We ran HSE03 on Ca<sub>2</sub>Pd<sub>2</sub>TeSeO<sub>12</sub> (space group #5) and found that its calculated energy band gap is 3.29 eV.

When antiperovskite Co<sub>3</sub>CuN is calculated with r2SCAN+SOC, the calculated energy band gap is 0.00 eV.

When BaHfNb2O8 (space group P-3m1) is calculated with optPBE-vdW, the calculated energy band gap is 4.23 eV.

When CrB-type NbB (space group #63) (+2.25% biaxial strain in the (001) plane, other dimensions held) is calculated with AM05, the calculated energy band gap is 0.00 eV. As measured, unstrained NbB (B_f, Cmcm) has a band gap of 0 eV (a metal, no gap).

When Te2Se (space group P63mc) (started as Cmc21) is calculated with HSE06+D3(BJ), the calculated energy band gap is 0.79 eV.

When NaHSe (space group #129) is calculated with r2SCAN+D4, the calculated energy band gap is 2.93 eV.

When In<sub>4</sub>GaAlAs<sub>6</sub> (space group #8) (+0.8% biaxial strain in the (001) plane) is calculated with DFT (PBEsol), the calculated energy band gap is 0.00 eV.

When Pb<sub>2</sub>Hf<sub>7</sub>O<sub>16</sub> (space group #148) (+5.4% shear strain between [1-100] and [0001]) is calculated with MN12-SX, the calculated energy band gap is 4.42 eV.

We ran r2SCAN meta-GGA on TaMnIr2 (space group Pmmm) (-0.75% biaxial strain in the (001) plane) (remark: not the ground state) and found that its calculated energy band gap is 0.00 eV.

We ran DFT-LDA on Ti<sub>6</sub>PdSe<sub>2</sub> (space group #189) (on the lattice of Zr6PdSe2) and found that its calculated energy band gap is 0.00 eV.

We ran HSE06 hybrid DFT on NbIrGa5 (space group P4/mmm) (at 15 GPa) and found that its calculated energy band gap is 0.00 eV.

When Sc4ZrFe5 (space group P4/mmm) (at 2 GPa) is calculated with r2SCAN+rVV10, the calculated energy band gap is 0.00 eV.